Crystal  Space group  Case  Functional  Remark  Result
ordered WS0.25Se1.75  P3m1  +2.4% biaxial strain in the (0001) plane  GLLB-SC  -  computed smallest direct gap 0.927 eV
ordered Mg0.5Zn0.5Se  R-3m  -  HSE06@PBE  -  computed band gap 1.10 eV
TiMnO3F2  P21/m  -  PBE+U  -  formation energy -2.64 eV/atom
SnSe  -  sheet  PW91  doubtful: the cell's symmetry or starting geometry may have kept it from a lower structure  lowest optical phonon at the zone centre (negative if imaginary) -32.48 cm⁻¹